## barium indium phosphide (Ba2In5P5) (Pnma), (102) slab
r²SCAN+rVV10 results
γ_surf: 0.68 J/m²

## CaAu6 intermetallic (C2/c), (101) slab
r2SCAN meta-GGA results
γ_surf: 0.90 J/m²

## lanthanum cadmium selenide (La2CdSe4) (Fd-3m), (310) slab
r²SCAN+rVV10 results
γ_surf: 0.59 J/m²

## calcium magnesium arsenide (CaMg2As2) (P-3m1), (10-11) slab
r²SCAN+rVV10 results
γ_surf: 0.71 J/m²

## Sc3Ni2 intermetallic (P-1), (1-20) slab, no spin
r2SCAN meta-GGA results
γ_surf: 1.39 J/m²

## copper nickel oxide (CuNi2O4) (Fd-3m), (100) slab
r2SCAN meta-GGA results
γ_surf: 0.99 J/m²

## monoclinic molybdenum dioxide(011) surface (P21/c)
r2SCAN meta-GGA results
γ_surf: 1.65 J/m²

## SrPd2In5 intermetallic (Immm), (110) slab
r2SCAN meta-GGA results
γ_surf: 0.80 J/m²

## yttrium scandium nitride (YSc2N3) (P-3m1), (10-12) slab
r²SCAN+rVV10 results
γ_surf: 1.40 J/m²

## ordered CdTe0.2Se0.8(310) surface (I-4)
r²SCAN+rVV10 results
γ_surf: 0.56 J/m²

## Nb3W5 intermetallic (R-3m), (11-20) slab
r2SCAN meta-GGA results
γ_surf: 3.05 J/m²

## hafnium zirconium oxide (Hf2Zr2O) (P4/mmm), (100) slab
r2SCAN meta-GGA results
γ_surf: 1.66 J/m²

## Li2Mg2Cu intermetallic (R-3m), (01-15) slab
r2SCAN meta-GGA results
γ_surf: 0.85 J/m²

## Gd2AgIn3 intermetallic (Pmm2), (010) slab
r2SCAN meta-GGA results
γ_surf: 1.02 J/m²

## cubic SrZrO3 (Pm-3m), (110) surface
r²SCAN+rVV10 results
γ_surf: 1.35 J/m²

## Sc16MgCo24Ir7 intermetallic (C2/m), (10-1) slab
r2SCAN meta-GGA results
γ_surf: 1.99 J/m²

## RbBePO4 (Pna21), (100) surface
r2SCAN meta-GGA results
γ_surf: 0.55 J/m²

## calcium tin vanadium oxide (Ca7SnV8O16) (C2), (12-1) slab
r2SCAN meta-GGA results
γ_surf: 0.89 J/m²

## Zr2NiAl3 intermetallic (R-3m), (10-11) slab
r²SCAN+rVV10 results
γ_surf: 2.08 J/m²

## Th5As4Se(010) surface (Immm)
r²SCAN+rVV10 results
γ_surf: 1.03 J/m²

## Cu2ZnGeTeS3(20-1) surface (Cm)
r2SCAN meta-GGA results
remark: may be polar
γ_surf: 0.46 J/m²

## Sr2Pt3 (Cmce), (131) surface
r2SCAN meta-GGA results
γ_surf: 1.01 J/m²

## ZrRh intermetallic (Cmcm), (010) slab
r2SCAN meta-GGA results
γ_surf: 1.67 J/m²

## BaTi(AsO4)2(001) surface (C2/m)
r2SCAN meta-GGA results
γ_surf: 0.67 J/m²

## strontium gallium arsenide (Sr3Ga2As4) (C2/c), (10-1) slab
r²SCAN+rVV10 results
γ_surf: 0.58 J/m²

## barium scandium oxide (Ba2Sc2O5) (Ima2), (211) slab
r2SCAN meta-GGA results
γ_surf: 0.95 J/m²

## tantalum ruthenium boride (Ta3Ru5B2) (P4/mbm), (311) slab
r2SCAN meta-GGA results
γ_surf: 3.13 J/m²

## rubidium copper selenide (RbCuSe4) (P212121), (012) slab
r²SCAN+rVV10 results
remark: may be polar
γ_surf: 0.34 J/m²

## Zr6N (P-31m), (10-10) surface
r2SCAN meta-GGA results
γ_surf: 1.69 J/m²

## calcium ferrite-type strontium indate(100) surface
r2SCAN meta-GGA results
γ_surf: 1.32 J/m²

## tungsten aluminum silicide (WAlSi) (P3212), (0001) slab
DFT-LDA results
γ_surf: 2.49 J/m²

## radium gallium oxide (Ra5Ga6O14) (Cmc21), (112) slab
r2SCAN meta-GGA results
remark: may be polar
γ_surf: 0.80 J/m²